1. AuCuSn [#139]: RPBE + Boltzmann transport (remark: the same calculation in r2SCAN missed its lab check) a-axis phonon-limited resistivity at 673 K 28.4 micro-ohm cm, electron-phonon resistivity at 673 K along [001] 40.0 micro-ohm cm, orientationally averaged phonon-limited resistivity at 673 K 31.5 micro-ohm cm
2. gas-phase reaction InMe2(NH2) → InMe(NH2) + Me: a collision-limit estimate on CCSD(T)//PBE0-D3(BJ) (remark: not checked against measurements) common logarithm of an upper bound on the high-pressure-limit rate constant in s⁻¹ at 200 °C -11.1, common logarithm of an upper bound on the high-pressure-limit rate constant in s⁻¹ at 300 °C -5.9, common logarithm of an upper bound on the high-pressure-limit rate constant in s⁻¹ at 400 °C -2.2
3. zinc-blende GeSi [F-43m], Nb on Ge's site, ordered model, charge +1, Nb relaxed off the site, no free-carrier scattering, 1e20 defects/cm³: PBEsol (partly with r2SCAN force constants) + T-matrix and Boltzmann transport (remark: the same calculation in r2SCAN missed its lab check on dopants that give free carriers; from a small supercell, whose images affect the defect strongly; the real, disordered material conducts heat much less well) κ_ph at 300 K for a 20 nm phonon-boundary scattering length 6.62 W m-1 K-1, κ_ph at 300 K for a 100 nm phonon-boundary scattering length 12.3 W m-1 K-1, κ_ph at 300 K for a 1000 nm phonon-boundary scattering length 22.0 W m-1 K-1
4. hydroxylated monoclinic HfO2 (-111) facet with 2.3 terminal OH and 2.3 μ-OH groups per nm², Br atom (in Br3Hf; bonded to Hf, and to Hf of the surface; Br-Hf 2.75 Å, Br-surface Hf 2.88 Å) of the adsorbed product of the step O-H* + HfBr4 → O-HfBr3* + HBr, coverage 0.76 per nm²: HSE06 ΔSCF on r2SCAN+rVV10 geometries (remark: its lab check passed, but had no case like this; the product may have lower forms) E_B(Br 3d5/2) (adsorbate-free surface E_vac = 0, calibrated to one experimental line) 73.75 eV
5. near-interface oxygen vacancy in a-Al2O3/a-InGa3Zn2O8, 2.6 Å into the amorphous InGa3Zn2O8 from interface 1, total charge +1, reaction: H in the O vacancy → the vacancy + H on a nearby anion: DFT-r2SCAN (remark: one path at one site in one model; the products have a lower arrangement; not checked against measurements) E_TS − E_FS 0.80 eV, ΔE_rxn 0.10 eV
6. B at the Σ11 (113)[1-10] symmetric tilt grain boundary of fcc Cu, one solute atom per 0.85 nm²: DFT-PBEsol (remark: only its sign in r2SCAN was checked against measurements) solute-induced change in the work of separation per solute atom in the Rice-Wang model, lowest-energy site on either fracture surface (negative = embrittling) 0.36 eV
7. bimolecular gas-phase exchange BCl3 + Zn(C2H5)2 → BCl2CH2CH3 + Zn(C2H5)Cl: r2SCAN-D4//ωB97X-D3(BJ) (remark: not checked against measurements) enthalpic barrier at 298 K from infinitely separated reactants along the singlet reaction path 7.6 kJ mol⁻¹
8. Pca21-phase ZrO2 with silicon on 6.25% of its cation sites and charge-uncompensated vacancies on 1.56% of its O sites, stress-free, one quasi-random Zr30Si2O63 cell, single domain, axis 1 the long one and 3 along the polarization as counted from fluorite: DFT (LDA) (remark: not checked against measurements) piezoelectric coefficient d33 -3.6 pm/V, piezoelectric coefficient d31 -0.8 pm/V, piezoelectric coefficient d32 -1.8 pm/V, piezoelectric coefficient d15 -1.4 pm/V, piezoelectric coefficient d24 13.3 pm/V, piezoelectric strain coefficient d33,f of a laterally clamped film, along c -4.53 pm/V
9. gas-phase reaction Zn(NEtMe)2 → Zn(NHMe)(NEtMe) + C2H4: PBE0-D3(BJ) (remark: not checked against measurements) reaction enthalpy at 298 K 96.9 kJ mol⁻¹, reaction entropy at a temperature of 298 K and a pressure of 1 bar 174 J/(mol K)
10. reaction Ir(EtCp)(chd)* + O* → Ir(EtCp)* + cyclo[CH(O)CHCH2CH2CHCH]* on Ir(211), chd: 1,3-cyclohexadiene: optB88-vdW//rev-vdW-DF2 (remark: the same calculation in rev-vdW-DF2 missed its lab check; the path may rise further; the barrier may be too low, as DFT didn't follow the whole path; a much lower path may exist; only an estimate, as no saddle converged) transition-state energy relative to the separately adsorbed reactants 2.70 eV
11. gaseous PdMe2⁺, cation of: dimethylpalladium: ωB97M-V//ωB97X-D3(BJ) ground-state 2S + 1 value 2
12. Si(100)-(2×1) passivated with one Cl per dimer atom (two per dimer), etch step (*Ge)2SiCl2 + Cl2(g) → (*Ge)SiCl3 + *GeCl (Cl2 breaking the Si-Ge back bond; once the site has reacted with 1 Cl2; Ge in place of three of the site's Si neighbours), 1.18 nm² cell: transition-state theory on RPBE//r2SCAN+rVV10 (remark: r2SCAN+rVV10 missed its lab check on barriers; a lower path may exist; includes the strain of a crowded layer) log10 of the reaction rate per free site (s⁻¹) from the gas at 1 Torr and 25 °C -20.3, log10 of the reaction rate per free site (s⁻¹) from the gas at 1 Torr and 250 °C -10.6, log10 of the reaction rate per free site (s⁻¹) from the gas at 1 Torr and 600 °C -5.3